DFT results

Task: estimate the DD-r2SCAN result for Cl on O's site next to Ta on Zr's site in monoclinic ZrO2 (P21/c) (in its lowest form at each charge) (remark: not checked against measurements).
Answer: V$_{rel}$ (q = +1, E$_{F}$ = VBM) -1.2 Å^3 and relaxation volume in charge state +1 with the Fermi level at the conduction band minimum -0.8 Å^3